Simulation summary

Within r2SCAN meta-GGA, an O atom (bonded to 2 In and 2 Zn; 3.84 Å from the defect) at an O vacancy holding two H (charge +2; as one H on metal and a hydroxyl; the missing O was bonded to 2 Ga and 1 Zn; nearest metals Ga at 1.9 Å, Ga at 1.9 Å, Zn at 2.6 Å, In at 3.6 Å and Ga at 3.8 Å) in low-density a-InGaZnO4 model with ρ = 5.24 g·cm⁻³ (remark: such values missed their lab check; a learned potential made the glass) is found to have a ¹⁷O QCC (C_Q) of -1.39 MHz and a quadrupolar asymmetry parameter ηQ of 0.81.